## Sr3Bi2Se6 (No. 166)
MACE-MPA-0+D3(BJ) (machine-learned potential) results
lowest optical phonon at the zone centre (negative if imaginary): 26.48 cm⁻¹